Calculations on aluminum antimonide (AlSb) (R-3m, #166) (under 4 GPa pressure) with LDA+SOC yield a near-Fermi-level density of states (DOS, window half-width ≈ 0.2 eV) of 0.506 states/eV per atom and an avg. Fermi velocity vF of 13.80 10⁵ m/s.
With MS2, we obtain for PtPd2NiGe4 (Pm) (+3% uniaxial strain along [001]) a near-Fermi-level density of states (DOS, window half-width ≈ 0.2 eV) of 0.322 states/eV per atom.
Calculations on ordered In₀.₅Al₀.₅As₀.₅Sb₀.₅ (P4/mmm, #123) with DFT-r2SCAN yield a near-Fermi-level density of states (DOS, window half-width ≈ 0.2 eV) of 0.541 states/eV per atom and an avg. Fermi velocity vF of 6.997 10⁵ m/s.
Calculations on HfRh (P4/mmm) (on the lattice of TaRh) with LDA (VWN) yield a near-Fermi-level density of states (DOS, window half-width ≈ 0.2 eV) of 0.861 states/eV per atom and an avg. Fermi velocity vF of 6.039 10⁵ m/s.
Calculations on Ti₃Sn (Pm-3m, #221) with DFT (LDA) yield a near-Fermi-level density of states (DOS, window half-width ≈ 0.2 eV) of 1.440 states/eV per atom.
With DFT-PBEsol, we obtain for Sc₅PSe₄ (I4/m, #87) (uniaxial [100] strain of -0.8%) a near-Fermi-level density of states (DOS, window half-width ≈ 0.2 eV) of 0.504 states/eV per atom, an energy relative to the unstrained structure of 0.588 meV per atom and an applied uniaxial stress (σ > 0 for tension) of -1.173 GPa.
With DFT-HSE06, we obtain for Ta₃Ni₄ (I4/mmm, #139) a near-Fermi-level density of states (DOS, window half-width ≈ 0.2 eV) of 0.356 states/eV per atom.
Calculations on AuSbTe2 (Amm2) with DFT-r2SCAN yield a near-Fermi-level density of states (DOS, window half-width ≈ 0.2 eV) of 0.383 states/eV per atom and an avg. Fermi velocity vF of 8.835 10⁵ m/s.
Calculations on Ca₃Cd (Cmcm, #63) (lattice parameters set to Ca₃Zn values) with DFT-r2SCAN yield a near-Fermi-level density of states (DOS, window half-width ≈ 0.2 eV) of 1.024 states/eV per atom.
Calculations on MgLaNi₂Al₂ (P-3m1, #164) (lattice parameters set to MgLaNi₂Ga₂ values) with LAK yield a near-Fermi-level density of states (DOS, window half-width ≈ 0.2 eV) of 0.588 states/eV per atom.
With DFT-HSE06, we obtain for bcc vanadium (+2% equibiaxial strain in (111), other strain components zero) a near-Fermi-level density of states (DOS, window half-width ≈ 0.2 eV) of 1.345 states/eV per atom, an avg. Fermi velocity vF of 5.093 10⁵ m/s, an energy relative to the unstrained structure of 12.64 meV per atom and an average in-plane normal stress (+ tensile, − compressive) of 7.481 GPa.
With MVS, we obtain for Nd₂MnReSn₂ (P-4m2, #115) a near-Fermi-level density of states (DOS, window half-width ≈ 0.2 eV) of 1.028 states/eV per atom, a spin polarisation near the Fermi level of 31.33 % and a maximum local spin moment of 3.766 μ_B.
With DFT-r2SCAN, we obtain for Pb₂Si₇C (R3m, #160) (lattice parameters set to Sn₂Si₇C values) a near-Fermi-level density of states (DOS, window half-width ≈ 0.2 eV) of 0.129 states/eV per atom.
With OFR2, we obtain for Ru₂B₃ (P6₃/mmc, #194) (+2% equibiaxial strain in (11-20), other strain components zero) a near-Fermi-level density of states (DOS, window half-width ≈ 0.2 eV) of 0.221 states/eV per atom, an energy relative to the unstrained structure of 17.77 meV per atom and an average in-plane normal stress (+ tensile, − compressive) of 14.76 GPa.
With DFT-r2SCAN, we obtain for Ag7Cu (R-3m) (-1% biaxial strain in the (0001) plane) a near-Fermi-level density of states (DOS, window half-width ≈ 0.2 eV) of 0.256 states/eV per atom and an average in-plane normal stress (+ tensile, − compressive) of -1.905 GPa.
Calculations on A15 Ta₃Sn (uniaxial [111] strain of +1%) with DFT-PBEsol yield a near-Fermi-level density of states (DOS, window half-width ≈ 0.2 eV) of 1.146 states/eV per atom, an energy relative to the unstrained structure of 0.608 meV per atom and an applied uniaxial stress (σ > 0 for tension) of 0.843 GPa.
Calculations on CoCu₃Al₄ (P4/mmm, #123) with rMS-RPBEl yield a near-Fermi-level density of states (DOS, window half-width ≈ 0.2 eV) of 0.225 states/eV per atom, a spin polarisation near the Fermi level of 10.77 % and a maximum local spin moment of 0.738 μ_B.
Calculations on TiNb2 (Cmcm) (+2% biaxial strain in the (100) plane, other dimensions held) with DFT-PBEsol yield a near-Fermi-level density of states (DOS, window half-width ≈ 0.2 eV) of 1.631 states/eV per atom, an energy relative to the unstrained structure of 13.96 meV per atom and an average in-plane normal stress (+ tensile, − compressive) of 6.095 GPa.
Calculations on MoPd₅Si₄ (P4/mmm, #123) with rev-vdW-DF2 yield a near-Fermi-level density of states (DOS, window half-width ≈ 0.2 eV) of 0.488 states/eV per atom.
Calculations on Hf4Ir (Ibam) (on the lattice of Hf4Co) with DFT-PBEsol yield a near-Fermi-level density of states (DOS, window half-width ≈ 0.2 eV) of 1.102 states/eV per atom.
With revTPSS, we obtain for ordered Ta₀.₇₅Nb₀.₂₅Ru (I4/mmm, #139) (+1.6% [110] uniaxial strain, lateral dimensions fixed) a near-Fermi-level density of states (DOS, window half-width ≈ 0.2 eV) of 0.852 states/eV per atom.
Calculations on Sn₂Pb₃Si₃ (Amm2, #38) (+1.5% isotropic strain within the (001) plane) with AM05 (remark: doubtful: the k-mesh, or the interpolation on it, may be too coarse) yield a near-Fermi-level density of states (DOS, window half-width ≈ 0.2 eV) of 0.142 states/eV per atom.
Calculations on Ti₂Fe (I4/mmm, #139) with DFT-r2SCAN yield a near-Fermi-level density of states (DOS, window half-width ≈ 0.2 eV) of 1.070 states/eV per atom and an avg. Fermi velocity vF of 2.638 10⁵ m/s.
Calculations on TaMoTe₄ (Amm2, #38) with DFT (LDA) yield a near-Fermi-level density of states (DOS, window half-width ≈ 0.2 eV) of 0.606 states/eV per atom.